Compound; System; Functional; Remark; Mean ICOHP of the intact Ag–Ag back bonds before modification, for surface Ag bonded to 1 Br of the added atoms [eV]; Mean ICOHP of the intact Ag–Ag back bonds after modification, for surface Ag bonded to 1 added Br [eV]
bare Ag(100) following bromine adsorption, 3.0 × 10¹⁴ cm⁻² Br added; 1.33 nm² cell; r²SCAN+rVV10; from a provisional projection; -0.65; -0.63